Simulation summary

PET-OMat-S (machine-learned potential) predicts that In2Al3BN6 (R3) has a formation energy from the elements of -0.8 eV/atom.

RPA@r²SCAN predicts that CdIrLi2 (I4/mmm) has a formation energy from the elements of -0.1 eV/atom.

DFT (PBEsol) gives Ni4Ag5Cu (P4/mmm) a formation energy from the elements of 0.2 eV/atom.

DFT (PBEsol) gives YAlCO (P6_3mc) a formation energy from the elements of -1.7 eV/atom.